Relaxed structures from a DFT study of an O vacancy near the interface of amorphous Al2O3 on monolayer MoS2

They can include metastable forms and reference structures, such as a clean host or a free molecule. Learned potentials proposed many of the starting structures, and made any amorphous part.

A periodic cell (Al120H16Mo32O187S64, charge +2), relaxed in HSE06+D3(BJ):
419
Lattice="12.6898 10.9897 0 -12.6898 10.9897 0 0 0 19.6064" pbc="T T T"
S 0.396 1.77 1.636
S -4.343 4.503 1.577
S -1.166 4.503 1.576
S 1.996 4.499 1.592
S 5.176 4.501 1.571
S -5.929 7.248 1.583
S 0.417 7.247 1.555
S 3.6 7.238 1.562
S 6.764 7.248 1.577
S -2.765 7.258 1.574
S -10.674 9.994 1.597
S -7.506 9.994 1.578
S -4.345 9.996 1.578
S -1.203 9.999 1.586
S 2.017 9.992 1.578
S 5.187 9.996 1.568
S 8.349 9.999 1.581
S 11.496 10 1.601
S -9.094 12.749 1.575
S -5.927 12.748 1.573
S -2.759 12.749 1.581
S 6.764 12.749 1.575
S 9.933 12.746 1.59
S 0.391 12.765 1.632
S 3.595 12.754 1.569
S -4.342 15.495 1.572
S -1.162 15.499 1.576
S 1.995 15.493 1.597
S 5.174 15.492 1.576
S 0.421 18.245 1.57
S 3.599 18.232 1.575
S -2.762 18.251 1.578
Mo -2.755 3.597 3.119
Mo 0.413 3.607 3.143
Mo 3.592 3.589 3.117
Mo -4.342 6.332 3.114
Mo -1.168 6.342 3.1
Mo 2.007 6.34 3.103
Mo 5.176 6.327 3.112
Mo -9.084 9.07 3.115
Mo -5.922 9.083 3.12
Mo -2.764 9.084 3.125
Mo 0.4 9.076 3.094
Mo 3.606 9.067 3.099
Mo 6.765 9.082 3.116
Mo 9.926 9.086 3.131
Mo -10.678 11.839 3.118
Mo -7.511 11.831 3.111
Mo -4.347 11.829 3.113
Mo -1.182 11.824 3.127
Mo 2.008 11.838 3.105
Mo 5.175 11.83 3.107
Mo 8.341 11.829 3.119
Mo 11.51 11.826 3.14
Mo -5.928 14.578 3.113
Mo -2.754 14.589 3.114
Mo 0.412 14.597 3.145
Mo 3.589 14.577 3.119
Mo 6.76 14.578 3.118
Mo -4.343 17.322 3.113
Mo -1.167 17.333 3.105
Mo 2.007 17.33 3.114
Mo 5.176 17.317 3.121
Mo 0.405 20.069 3.117
S -1.176 4.538 4.647
S -2.75 7.249 4.646
S 3.592 7.247 4.647
S 0.418 7.255 4.637
S -10.684 9.988 4.622
S 1.998 9.979 4.592
S 5.174 9.998 4.646
S -9.09 12.745 4.644
S 3.592 12.737 4.638
S -2.764 12.756 4.645
S -1.178 15.525 4.646
S -2.754 18.238 4.65
S 0.42 1.762 4.666
S -4.343 4.503 4.657
S 2.013 4.523 4.659
S 5.178 4.499 4.654
S -5.925 7.248 4.656
S 6.761 7.248 4.652
S -7.509 10.001 4.654
S -4.344 10.003 4.664
S -1.167 9.99 4.655
S 8.339 10.001 4.665
S 11.519 9.992 4.668
S -5.929 12.747 4.653
S 0.416 12.743 4.659
S 6.753 12.745 4.655
S 9.922 12.756 4.655
S -4.341 15.492 4.654
S 2.011 15.508 4.665
S 5.175 15.486 4.659
S 0.419 18.24 4.651
S 3.594 18.234 4.658
H 1.958 10.64 6.567
H -10.534 10.734 6.628
H -4.375 6.958 6.773
H -4.303 18 6.789
H -3.651 12.9 7.054
H 9.091 13.066 7.122
H 3.151 13.318 7.304
O -1.33 14.512 7.341
O 2.282 2.613 7.432
O -1.323 3.446 7.378
H -9.429 13.3 7.381
O 2.181 13.621 7.355
O 2.225 10.892 7.461
O -10.366 10.931 7.56
O -1.057 6.532 7.69
O -4.184 6.849 7.712
O -2.16 9.102 7.659
O -1.03 17.599 7.701
O -4.142 17.942 7.738
O -0.312 0.646 7.815
O 10.606 9.211 7.816
O -0.384 11.616 7.842
O 4.623 13.034 7.754
O -7.95 13.06 7.766
O 0.716 8.871 7.854
O -3.24 12.619 7.873
O 9.42 12.637 7.917
O 0.808 19.886 7.886
O 3.894 4.83 8.043
O 1.062 5.322 8.015
O 6.613 15.513 8.033
O -6.013 15.603 8.007
Al -0.687 4.849 8.107
O 3.833 15.766 8.1
Al -0.703 15.893 8.112
O 1.058 16.33 8.058
Al -1.462 1.958 8.184
Al -2.473 7.51 8.182
Al -0.727 9.853 8.214
Al 1.292 12.29 8.22
Al -1.455 13.027 8.178
Al -2.429 18.575 8.224
Al -0.586 20.883 8.249
Al 1.323 1.331 8.274
Al 0.744 7.122 8.27
O 2.702 7.56 8.298
Al 0.787 18.123 8.295
O 2.749 18.545 8.321
Al 2.266 4.121 8.392
O 4.466 9.886 8.408
Al -7.396 14.636 8.367
Al 5.207 14.571 8.393
Al -10.124 9.35 8.485
Al 2.465 9.361 8.458
O -8.111 9.881 8.457
Al 2.18 15.042 8.459
Al -5.572 6.038 8.611
O -7.067 7.118 8.599
O 5.62 7.166 8.56
Al -5.544 17.117 8.617
Al 3.972 6.447 8.733
Al -7.495 11.612 8.651
Al 4.997 11.603 8.678
Al 3.968 17.381 8.765
O 6.677 12.048 9.073
O -5.844 12.052 9.109
O 0.441 13.73 9.214
O 0.504 2.787 9.278
Al 5.469 8.748 9.339
Al 8.349 12.347 9.316
Al -7.148 8.704 9.393
Al -4.129 12.378 9.409
O 2.331 12.082 9.647
O -1.133 4.774 9.841
O -10.552 12.029 9.823
O -1.125 15.83 9.847
O -2.59 7.173 9.889
O -1.863 12.913 9.939
O -2.551 18.247 9.927
O -1.677 1.73 9.994
O 0.228 7.255 9.981
O -0.695 9.868 10.002
O 0.245 18.317 9.994
O 2.694 3.85 10.094
O 9.167 10.968 10.077
O 2.589 14.739 10.145
O -0.527 21.047 10.083
O 6.829 9.325 10.225
O 2.106 9.632 10.226
O -3.332 11.003 10.172
O 5.204 14.33 10.185
O -7.4 14.445 10.166
O -5.083 6.158 10.306
O -5.802 9.326 10.294
O -10.467 9.612 10.262
O -5.066 17.237 10.321
O -7.894 11.68 10.409
O 3.736 6.184 10.493
O 4.784 11.496 10.506
O 3.708 17.118 10.518
Al 1.766 2.527 10.633
Al -0.9 3.216 10.624
Al 1.582 13.358 10.636
O -4.689 13.541 10.641
O 7.982 13.506 10.587
Al -1.168 6.359 10.719
Al 10.837 11.054 10.65
Al -0.925 14.262 10.655
Al -1.479 11.256 10.799
Al -6.509 12.945 10.822
Al -1.142 17.388 10.755
O -8.014 8.526 10.923
O 4.59 8.587 10.851
Al 0.546 8.8 10.879
Al -9.502 11.105 10.928
Al 6.119 12.873 10.858
Al 0.647 19.792 10.927
Al 3.044 11.105 10.953
Al 4.072 4.511 11.085
Al 8.11 10.047 11.119
Al -4.431 10.076 11.114
Al 3.974 15.404 11.096
Al -3.731 7.102 11.322
Al -3.707 18.174 11.342
O 0.14 11.897 11.364
Al 3.402 7.558 11.613
Al 3.452 18.485 11.645
Al 5.536 9.957 11.715
O 0.453 2.888 11.841
Al -5.842 5.569 11.768
O 9.229 8.911 11.839
Al -6.984 9.837 11.801
O 0.47 14.215 11.827
Al -5.812 16.639 11.788
O -3.506 8.792 11.856
O -2.127 3.447 11.98
O -5.647 11.118 12.021
O 6.982 11.172 11.955
Al 8.824 14.06 12.004
O -2.144 14.535 12.006
O -2.412 6.159 12.08
O 1.739 7.877 12.098
O 2.583 12.639 12.123
O -10.059 12.668 12.146
Al -3.848 14.103 12.051
O -2.417 17.243 12.116
O 1.798 18.884 12.141
O -0.072 5.553 12.199
O -0.102 16.672 12.224
O 5.352 5.01 12.287
O -0.655 8.328 12.278
O 5.322 15.923 12.261
O -0.585 19.405 12.298
O 3.841 10.313 12.414
O -8.683 10.389 12.39
O 10.793 10.885 12.406
O -2.052 10.8 12.483
O 2.902 4.342 12.58
O 5.832 13.248 12.614
O -6.85 13.282 12.603
O 7.71 15.248 12.639
O 2.87 15.339 12.625
O -4.914 6.731 12.723
O 7.788 6.826 12.747
O -4.961 15.319 12.658
Al 0.734 12.516 12.89
Al -2.105 9.09 13.044
Al 0.961 1.639 13.089
Al 1.041 4.389 13.122
Al -1.733 4.855 13.056
Al 0.462 7.09 13.079
O 6.184 9.025 13.122
O 8.828 12.718 13.117
Al 1 15.39 13.079
Al -1.732 15.921 13.076
Al 0.485 18.116 13.118
Al -2.028 20.144 13.087
O -6.443 8.929 13.225
O -3.869 12.776 13.178
O 4.001 7.137 13.287
O 4.028 18.069 13.323
Al 10.37 12.072 13.633
Al -5.611 12.217 13.599
Al 7.068 12.22 13.584
Al -9.337 13.706 13.586
Al 3.193 13.668 13.596
O -11.237 11.008 13.688
Al -2.374 12.015 13.683
Al -6.555 14.823 13.673
Al 6.072 14.78 13.663
Al -9.466 10.799 13.845
O 1.39 11.009 13.76
Al 3.117 10.81 13.871
O -0.606 1.534 14.019
Al 3.419 5.592 13.985
Al 3.386 16.536 14.006
Al -4.56 5.655 14.075
O 1.584 5.837 14.102
Al 4.906 8.408 14.127
O -0.702 12.523 14.057
O 1.467 13.824 14.116
Al -4.538 16.731 14.099
O 1.561 16.84 14.122
O 1.604 2.903 14.166
Al -7.751 8.311 14.196
O -0.48 4.271 14.273
O -3.039 4.707 14.263
O -0.504 15.319 14.286
O -3.028 15.792 14.3
O 9.466 8.674 14.428
O 4.382 3.912 14.462
O -3.222 8.598 14.466
O 4.329 14.847 14.465
O -0.573 7.091 14.614
O -8.912 12.266 14.631
O 3.727 12.265 14.638
O -0.599 18.102 14.63
Al 7.501 9.128 14.715
O -0.96 20.702 14.741
Al -5.193 9.119 14.761
O -0.98 9.701 14.826
O -5.743 10.881 14.785
O 6.96 10.883 14.75
O -5.806 13.591 14.788
O 6.899 13.584 14.773
O -6.087 16.242 14.781
O 6.566 16.207 14.767
O -9.006 9.459 14.889
O 3.662 9.49 14.916
Al -12.406 10.89 15.028
Al 0.245 10.914 15.068
O 9.843 11.414 15.13
O -2.905 11.385 15.184
Al -0.142 2.808 15.431
O 6.038 8.239 15.443
Al -0.099 13.79 15.36
O -6.642 8.216 15.525
Al 0.06 5.615 15.649
Al 0.07 16.594 15.64
O -4.193 6.486 15.684
Al -2.559 7.109 15.72
O -4.188 17.566 15.702
Al -2.52 18.082 15.742
O 3.661 5.866 15.772
O 3.648 16.827 15.793
Al -0.137 8.335 15.933
Al -0.122 19.319 15.934
Al -2.794 4.331 16.004
Al -2.649 9.767 15.999
Al 10.016 9.777 15.962
Al -2.759 15.314 16.018
O 1.144 9.588 16.129
O 1.166 20.576 16.056
O 0.513 1.242 16.195
O -1.889 2.791 16.187
Al 4.428 4.338 16.25
O 0.491 12.246 16.229
O -1.883 13.781 16.199
Al 4.417 15.291 16.235
O -1.674 5.64 16.344
O -4.431 9.604 16.409
O 8.253 9.622 16.38
Al -8.584 12.407 16.392
Al 4.076 12.4 16.387
O -1.656 16.637 16.393
O 0.664 4.082 16.475
Al -9.801 9.494 16.465
Al 2.868 9.51 16.485
Al 7.026 13.711 16.54
O 0.684 15.072 16.451
Al -5.592 5.469 16.562
O 0.975 6.962 16.577
Al -5.608 10.993 16.626
Al 7.061 10.988 16.595
Al -2.823 12.352 16.65
Al 9.851 12.35 16.622
Al -5.646 13.728 16.555
Al -5.573 16.485 16.565
O 0.98 17.967 16.576
O -1.769 8.316 16.72
O -4.336 15.109 16.749
O -1.758 19.349 16.691
O 3.369 2.99 16.773
O -4.351 4.087 16.753
O 5.74 12.282 16.828
O 3.357 13.974 16.801
O -6.934 12.287 16.861
O 5.915 15.044 17.006
O -6.763 15.061 17.012
Al 2.652 6.601 17.069
Al 5.576 8.061 17.134
O -9.684 11.164 17.137
O -4.512 12.412 17.105
O 8.168 12.394 17.074
Al 2.647 17.579 17.088
Al -7.097 8.048 17.208
O 2.995 11.17 17.174
O -9.048 8.118 17.288
O 3.64 8.125 17.28
O -2.095 10.949 17.431
O 10.591 10.955 17.395
Al 1.989 3.794 17.586
O 6.325 6.637 17.619
O 5.957 9.762 17.644
Al -11.32 11.757 17.642
Al 1.972 14.786 17.597
O -6.35 6.608 17.654
O -6.719 9.758 17.697
Al 1.352 11.766 17.661
H -1.338 10.804 18.027
H 11.334 10.791 17.999
O 2.671 5.254 18.136
O 2.627 16.253 18.173
H -7.156 10.168 18.448
H 5.499 10.172 18.381
O 1.538 2.332 18.523
O 1.527 13.334 18.542
O -12.333 10.732 18.562
O 0.332 10.786 18.626
H 0.625 10.142 19.267
H 0.632 21.193 19.309
H 1.041 2.336 19.36
H 1.012 13.339 19.367

A periodic cell (Al120H16Mo32O187S64), relaxed in HSE06+D3(BJ):
419
Lattice="12.6898 10.9897 0 -12.6898 10.9897 0 0 0 19.6064" pbc="T T T"
S 0.408 7.231 1.54
S 0.408 18.221 1.548
S 0.382 1.754 1.619
S -4.358 4.485 1.558
S -1.177 4.485 1.556
S 1.982 4.48 1.579
S 5.161 4.483 1.558
S -5.943 7.229 1.565
S -2.778 7.241 1.556
S 3.587 7.223 1.553
S 6.748 7.23 1.564
S -10.683 9.971 1.573
S -7.52 9.975 1.56
S -4.357 9.979 1.562
S -1.212 9.982 1.571
S 2.009 9.973 1.568
S 5.171 9.977 1.56
S 8.334 9.979 1.564
S 11.48 9.98 1.575
S -9.107 12.731 1.557
S -5.941 12.73 1.557
S -2.77 12.729 1.566
S 0.382 12.747 1.622
S 3.583 12.733 1.56
S 6.749 12.73 1.56
S 9.919 12.728 1.568
S -4.356 15.476 1.557
S -1.175 15.476 1.561
S 1.982 15.471 1.585
S 5.16 15.472 1.562
S -2.776 18.231 1.56
S 3.585 18.212 1.558
Mo -2.767 3.58 3.098
Mo 0.399 3.588 3.129
Mo 3.578 3.568 3.103
Mo -4.355 6.314 3.096
Mo -1.181 6.324 3.08
Mo 1.993 6.321 3.09
Mo 5.163 6.308 3.101
Mo -9.098 9.05 3.099
Mo 3.592 9.049 3.094
Mo -5.937 9.064 3.103
Mo -2.776 9.067 3.109
Mo 0.39 9.059 3.081
Mo 6.753 9.064 3.103
Mo 9.914 9.067 3.112
Mo -10.693 11.818 3.096
Mo -7.526 11.811 3.095
Mo -4.361 11.811 3.098
Mo -1.194 11.806 3.114
Mo 1.997 11.818 3.096
Mo 5.164 11.811 3.097
Mo 8.329 11.811 3.1
Mo 11.497 11.805 3.116
Mo -5.942 14.559 3.099
Mo -2.767 14.569 3.099
Mo 0.398 14.578 3.134
Mo 3.577 14.558 3.108
Mo 6.747 14.559 3.102
Mo -4.355 17.304 3.097
Mo -1.181 17.313 3.087
Mo 1.993 17.31 3.098
Mo 5.162 17.298 3.105
Mo 0.39 20.049 3.089
S 0.406 1.739 4.647
S -4.353 4.485 4.64
S -1.191 4.52 4.628
S 1.998 4.502 4.646
S 5.163 4.479 4.641
S -5.938 7.23 4.639
S -2.762 7.23 4.628
S 0.404 7.235 4.622
S 3.578 7.224 4.637
S 6.749 7.229 4.639
S -10.705 9.964 4.595
S -7.523 9.981 4.638
S -4.358 9.984 4.647
S -1.18 9.972 4.641
S 1.982 9.961 4.587
S 5.164 9.979 4.637
S 8.33 9.984 4.648
S 11.508 9.973 4.646
S -9.106 12.721 4.627
S -5.944 12.728 4.637
S -2.778 12.737 4.632
S 0.404 12.726 4.649
S 3.582 12.72 4.63
S 6.745 12.727 4.64
S 9.913 12.738 4.633
S -4.355 15.473 4.639
S -1.194 15.507 4.633
S 5.163 15.468 4.645
S -2.765 18.22 4.632
S 0.404 18.224 4.63
S 3.579 18.215 4.643
S 1.998 15.491 4.653
H -10.69 10.645 6.608
H 1.996 10.616 6.589
H -4.356 6.978 6.774
H -4.314 17.977 6.792
H 9.015 12.913 7.075
H -3.569 12.994 7.084
O -1.283 3.484 7.321
H -9.443 13.305 7.325
H 3.226 13.316 7.328
O -1.286 14.516 7.347
O 2.281 2.626 7.355
O 2.258 13.613 7.367
O -10.398 10.908 7.49
O 2.298 10.883 7.466
O -1.027 6.561 7.675
O -4.168 6.884 7.714
O -2.112 9.125 7.658
O -1.015 17.582 7.711
O -4.142 17.895 7.737
O -2.104 20.155 7.746
O -0.322 0.649 7.82
O -0.318 11.623 7.84
O -7.942 13.034 7.785
O 4.726 13.025 7.784
O 0.77 8.883 7.858
O -3.181 12.641 7.886
O 9.439 12.608 7.878
O 0.77 19.896 7.901
O 1.09 5.34 8.016
O 6.633 15.549 8.01
O -6.024 15.566 8.004
Al -1.459 1.999 8.14
O 3.893 4.811 8.065
Al -0.663 4.873 8.095
O 3.85 15.771 8.124
Al -0.668 15.893 8.137
O 1.087 16.337 8.088
Al 1.343 1.332 8.239
Al -2.442 7.533 8.18
Al -0.673 9.863 8.222
Al 1.363 12.284 8.228
Al -1.378 13.038 8.204
Al -2.428 18.55 8.225
Al 0.779 7.133 8.283
O 2.747 7.565 8.315
Al 0.786 18.141 8.326
O 2.739 18.565 8.332
Al -0.654 20.888 8.281
Al 2.243 4.082 8.414
O -8.116 9.893 8.432
O 4.564 9.891 8.44
Al -7.411 14.607 8.396
Al 5.247 14.592 8.41
Al -10.159 9.378 8.494
Al 2.53 9.361 8.479
Al 2.196 15.031 8.489
Al -5.567 6.068 8.61
O -7.074 7.127 8.592
O 5.646 7.15 8.588
Al -5.544 17.073 8.617
Al -7.497 11.599 8.687
Al 5.155 11.6 8.704
Al 3.992 6.424 8.76
Al 3.958 17.397 8.78
O -5.829 12.061 9.117
O 6.826 12.053 9.13
O 0.554 2.783 9.217
O 0.504 13.739 9.197
Al -7.158 8.721 9.375
Al 5.544 8.737 9.383
Al -4.109 12.384 9.398
Al 8.536 12.364 9.414
O -10.359 12.094 9.692
O 2.37 12.078 9.67
O -1.101 4.822 9.821
O -1.765 1.903 9.905
O -2.575 7.197 9.881
O -1.096 15.831 9.869
O -2.569 18.196 9.92
O 0.25 7.292 9.985
O -0.643 9.893 10.005
O -1.789 12.917 9.958
O 0.244 18.328 10.023
O 2.7 3.828 10.101
O -0.577 20.996 10.074
O -5.79 9.339 10.237
O 2.176 9.636 10.242
O -3.301 11.019 10.161
O 9.374 11.036 10.211
O -7.394 14.397 10.189
O 5.259 14.371 10.199
O 2.626 14.725 10.169
O -5.083 6.178 10.308
O 6.903 9.354 10.258
O -10.49 9.653 10.261
O -5.078 17.167 10.323
O 3.758 6.17 10.518
O 4.866 11.532 10.512
O -7.813 11.553 10.484
O 3.699 17.139 10.533
Al 1.746 2.486 10.627
Al -0.89 3.268 10.631
O 8.028 13.547 10.637
O -4.639 13.554 10.629
Al -1.149 6.386 10.73
Al 1.606 13.346 10.656
Al -0.906 14.281 10.697
Al -1.437 11.269 10.811
Al -6.456 12.914 10.84
Al -1.138 17.403 10.778
O -8.022 8.552 10.898
O 4.666 8.57 10.897
Al 0.594 8.822 10.895
Al 11.215 11.306 10.904
Al 6.207 12.911 10.861
Al 0.612 19.848 10.944
Al -9.531 11.145 10.954
Al 3.137 11.122 10.957
Al 4.045 4.468 11.108
Al -4.435 10.086 11.072
Al 8.249 10.088 11.121
Al 3.995 15.425 11.111
Al -3.739 7.127 11.306
Al -3.746 18.106 11.328
O 0.188 11.907 11.384
Al 3.44 7.552 11.631
Al 3.435 18.536 11.641
Al -7.029 9.932 11.747
O 0.505 3.162 11.785
Al -5.841 5.595 11.778
O -3.502 8.817 11.825
Al 5.645 9.946 11.754
O 0.499 14.226 11.84
Al -5.834 16.58 11.793
O 9.16 8.795 11.854
O -2.125 3.536 11.977
O -5.605 11.14 11.987
O 7.07 11.153 12.013
O -2.127 14.533 12.03
O -2.425 6.226 12.086
O 1.773 7.897 12.114
O -10.054 12.649 12.093
O 2.62 12.645 12.149
Al -3.833 14.099 12.065
Al 8.857 14.101 12.059
O -2.429 17.226 12.125
O 1.779 18.92 12.15
O -0.104 5.649 12.211
O 5.334 4.959 12.301
O -0.618 8.386 12.291
O 5.328 15.946 12.281
O -0.104 16.682 12.252
O -0.627 19.389 12.322
O 3.921 10.339 12.425
O -8.741 10.357 12.416
O -2.017 10.812 12.485
O 10.572 10.764 12.542
O 2.873 4.354 12.6
O -6.77 13.254 12.597
O 5.887 13.259 12.619
O 2.884 15.355 12.64
Al 0.577 1.381 12.721
O -4.927 6.775 12.724
O 7.752 6.767 12.749
O -4.969 15.285 12.677
O 7.716 15.289 12.666
Al 0.77 12.522 12.916
Al -2.113 9.092 13.003
Al -2.146 20.041 13.036
Al 0.999 4.372 13.079
Al -1.734 4.921 13.058
Al 0.474 7.121 13.095
Al 1.014 15.412 13.097
Al -1.731 15.926 13.1
Al 0.482 18.144 13.137
O -6.457 8.998 13.175
O 6.217 9.009 13.186
O -3.837 12.772 13.188
O 8.84 12.792 13.204
O 4.011 7.115 13.311
O 4.025 18.108 13.315
Al -5.577 12.218 13.593
Al 7.098 12.229 13.612
Al -9.535 13.659 13.601
Al 3.212 13.688 13.614
O -11.295 10.979 13.721
Al -2.345 12.017 13.694
Al 10.309 12.004 13.726
Al -6.598 14.772 13.673
Al 6.098 14.792 13.676
Al -9.556 10.804 13.846
O 1.426 11.016 13.791
Al 3.16 10.824 13.87
Al 3.385 5.562 13.982
Al 3.402 16.569 14.005
O -0.7 1.501 14.091
O 1.451 2.838 14.098
Al -4.562 5.703 14.082
O 1.558 5.841 14.107
Al -7.763 8.39 14.15
O -0.675 12.531 14.074
O 1.485 13.839 14.134
Al -4.575 16.684 14.106
O 1.577 16.858 14.131
Al 4.914 8.382 14.155
O -0.512 4.32 14.271
O -3.037 4.775 14.275
O -0.495 15.331 14.305
O -3.043 15.768 14.304
O 4.33 3.842 14.444
O -3.202 8.633 14.438
O 9.478 8.597 14.481
O 4.352 14.86 14.471
O -0.587 7.126 14.624
O -8.978 12.259 14.642
Al -5.183 9.125 14.728
O 3.752 12.278 14.655
O -0.57 18.133 14.66
Al 7.486 9.132 14.752
O -5.716 10.885 14.771
O 6.96 10.893 14.793
O -5.799 13.579 14.799
O 6.885 13.592 14.81
O -6.131 16.205 14.797
O 6.575 16.225 14.785
O -9.022 9.482 14.905
O 3.667 9.486 14.919
O -0.956 9.733 14.881
O -0.976 20.735 14.936
Al -12.416 10.941 15.069
Al 0.272 10.935 15.095
O -2.891 11.4 15.195
O 9.759 11.398 15.226
Al -0.06 2.802 15.333
Al -0.092 13.812 15.377
O -6.647 8.235 15.477
O 6.032 8.225 15.484
Al 0.07 5.618 15.621
O -4.198 6.55 15.681
Al -2.536 7.107 15.714
Al 0.062 16.627 15.661
O -4.222 17.517 15.72
O 3.647 5.827 15.779
O 3.657 16.834 15.801
Al -2.572 18.11 15.763
Al -0.135 8.354 15.948
Al -2.754 4.322 15.997
Al -2.639 9.774 15.991
Al 10.047 9.783 16.027
Al -2.773 15.323 16.025
Al -0.143 19.359 15.984
O 0.542 1.276 16.228
O -1.874 2.794 16.207
Al 4.442 4.299 16.202
O 1.154 9.614 16.193
O 0.512 12.272 16.248
O -1.881 13.793 16.216
Al 4.448 15.307 16.232
O 1.17 20.601 16.169
O 0.692 4.095 16.436
O -1.662 5.652 16.359
O -4.423 9.602 16.394
O 8.253 9.603 16.416
Al -8.597 12.402 16.382
Al 4.1 12.413 16.401
O -1.677 16.653 16.384
Al -9.793 9.509 16.484
Al 2.887 9.51 16.492
O 0.686 15.095 16.47
Al -5.566 5.494 16.563
O 0.982 6.983 16.566
Al -5.602 10.987 16.608
Al 7.084 10.999 16.631
Al -5.654 13.714 16.56
Al 7.045 13.73 16.569
Al -5.591 16.466 16.581
O 0.978 17.98 16.614
O -4.327 4.117 16.748
O -1.774 8.324 16.73
Al -2.825 12.363 16.658
Al 9.863 12.373 16.679
O 3.374 2.991 16.791
O -6.941 12.275 16.845
O 3.38 13.992 16.806
O -4.344 15.091 16.769
O -1.786 19.317 16.771
O 5.752 12.288 16.872
O -6.773 15.043 17.026
O 5.935 15.065 17.032
Al 2.647 6.588 17.07
O -4.516 12.403 17.115
O 8.172 12.418 17.139
Al 2.652 17.59 17.092
Al -7.093 8.059 17.164
Al 5.581 8.053 17.17
O -9.658 11.166 17.191
O 3.021 11.175 17.187
O -9.031 8.124 17.293
O 3.645 8.115 17.289
O -2.102 10.966 17.455
O 10.576 10.976 17.486
Al 1.984 3.805 17.575
O -6.336 6.635 17.642
Al 1.99 14.802 17.595
O 6.322 6.621 17.653
O -6.707 9.761 17.676
O 5.962 9.758 17.68
Al -11.305 11.761 17.658
Al 1.375 11.766 17.668
H -1.334 10.843 18.036
H 11.361 10.85 18.046
O 2.614 5.274 18.174
O 2.635 16.267 18.188
H -7.215 10.2 18.362
H 5.472 10.185 18.386
O 1.549 2.35 18.533
O 1.552 13.342 18.544
O -12.334 10.83 18.672
O 0.355 10.84 18.694
H 0.588 10.001 19.081
H 0.605 21.014 19.116
H 1.024 2.362 19.348
H 1.032 13.351 19.363
